Simulation summary

| Compound | Space group | System | Theory | Remark | Result |
|---|---|---|---|---|---|
| Rh3Mn3LaP4 | P-6m2, no. 187 | - | PBEsol+DMFT | - | largest screened d-shell local moment in the paramagnetic phase 0.944 μ_B; maximum instantaneous local moment of a d shell 2.142 μ_B; quasiparticle mass enhancement 2.065 |
| NiCo2FeB4 | Pm, no. 6 | - | PBEsol+DMFT | - | largest screened d-shell local moment in the paramagnetic phase 0.278 μ_B; maximum instantaneous local moment of a d shell 1.709 μ_B |
| iron difluoride | Pbcn, no. 60 | (010) facet, 11.5 Å thick layer | PBEsol+DMFT | not the ground state | largest screened d-shell local moment in the paramagnetic phase 3.908 μ_B; maximum instantaneous local moment of a d shell 3.921 μ_B |
| Sc5Ge3 | Fmmm | Mo substituting for Sc (14-fold site), 1 in 20 | PBEsol+DMFT | - | largest screened d-shell local moment in the paramagnetic phase 0.121 μ_B; maximum instantaneous local moment of a d shell 1.685 μ_B |
| MnRu2Sb | Fm-3m | - | PBEsol+DMFT | - | largest screened d-shell local moment in the paramagnetic phase 3.668 μ_B; maximum instantaneous local moment of a d shell 3.807 μ_B |
| AuNiBaP | P4/nmm, no. 129 | (101) facet, 3.7 Å thick layer | PBEsol+DMFT | - | largest screened d-shell local moment in the paramagnetic phase 0.043 μ_B; maximum instantaneous local moment of a d shell 0.979 μ_B |
| ordered Hf0.5Ti0.5MnCu4Ga2 | I4/mmm, no. 139 | - | PBEsol+DMFT | - | largest screened d-shell local moment in the paramagnetic phase 3.566 μ_B; maximum instantaneous local moment of a d shell 3.699 μ_B |
| Cu3Au-type Ni3Mn | - | - | PBEsol+DMFT | - | largest screened d-shell local moment in the paramagnetic phase 3.439 μ_B; maximum instantaneous local moment of a d shell 3.620 μ_B |